We ran LDA on a HT-TiPtGe(010) slab (3.9 Å thick layer) and found that its electronic DOS in a window of about ±0.2 eV centered on the Fermi energy is 1.042 states/eV per atom.
We ran GGA-PBEsol on sulfur replacing bromine (S_Br) in Br6 Cs2 Np1 (Fm-3m, #225) (site fraction 1/24) (remark: not the ground state) and found that its avg. dopant–NN distance is 2.370 angstrom.
When an Au2 Ca1 Si2(100) slab (I4/mmm, #139) (8.6 Å thick layer) is calculated with HSE06, the electronic DOS in a window of about ±0.2 eV centered on the Fermi energy is 0.267 states/eV per atom.
When As14Au2Te19 (P1) (close pair) is calculated with HSE06 (remark: doubtful: it includes the strain energy of another functional's geometry), the defect–defect interaction energy (negative if attractive) is -0.441 eV.
When a sheet of WMo2O8 (P-3m1) (2 layers) is calculated with r²SCAN, the electronic DOS in a window of about ±0.2 eV centered on the Fermi energy is 0.253 states/eV per atom.
When a neutral Mg vacancy in MgRh2ZnGa2 (P-3m1) (36-atom cell) is calculated with GGA-PBEsol, the electronic DOS in a window of about ±0.4 eV centered on the Fermi energy is 0.420 states/eV per atom.
We ran vdW-DF-cx on a neutral Pd vacancy in La5Pd2Au (I4/mcm) (32-atom cell) and found that its electronic DOS in a window of about ±0.4 eV centered on the Fermi energy is 1.218 states/eV per atom.
When Cu2 S3 Se1 Si1 Zn1 (Cm, #8) is calculated with r²SCAN, the a is 7.520 angstrom, the unit-cell edge length b is 7.457 angstrom and the cell length c is 6.494 angstrom.